compound  system  method  remark  stable charge across the gap of GaN [e]
Ga3-coordinated O that takes the place of an N dangling-bond atom near the interface of HfO2 deposited on GaN(0001)  1.3 Å deep in GaN, interface 2, N-face (000-1) GaN/HfO2  r2SCAN  one site in one model; shallow levels aren't counted  0.00
nitrogen-vacancy–chlorine complex near the interface of Al2SiO5-capped GaN(0001)  1.5 Å deep in GaN, interface 1, Ga-face (0001) GaN/Al2SiO5  r2SCAN  one site in one model; shallow levels aren't counted  2
Mg on Ga's site with added H near the interface of Si3N4 on the polar faces of GaN  3.2 Å into the GaN from interface 1, the Ga face, (0001), of GaN against Si3N4  r2SCAN  one site in one model; shallow levels aren't counted; its depth differs with its charge  0.00